Simulation summary

With PBEsol ΔSCF on r2SCAN+rVV10 geometries, we obtain for a Sn atom (in C6H18N3Sn; bonded to 3 N, and to 2 O of the surface) of the adsorbed product of the step O-H* + Sn(NMe2)4 → O-Sn(NMe2)3* + HNMe2 on hydroxylated wurtzite ZnO(10-10), with 3.0 terminal OH, 3.0 bridging OH and 3.0 H2O per nm² (coverage 0.75 per nm²) (remark: not checked against measurements; the product may have lower forms) a core-level Sn 3d5/2 binding-energy shift relative to Sn bonded to 4 N in gaseous Sn(NMe2)4 of -0.56 eV.
Calculations on Zn_Y in cubic O3Y2 (charge +1, spin 1, on the Y site with 6 O at a mean 2.28 Å, about C2 symmetry, nucleus: Y with 6 O at 2.24 to 2.33 Å, 2.26 Å from the atom with the most spin, mean of 2 alike) with HSE06 hybrid DFT (remark: a lower, rearranged state exists) yield a N↑ − N↓ in the atom's Voronoi cell of -0.012 electrons, a net s-electron spin within the atom's projector augmented-wave sphere of -0.002 electrons, a N_p↑ − N_p↓ in the atom's PAW sphere of -0.007 electrons and a d-projected spin magnetization within the atom's PAW sphere of -0.014 electrons.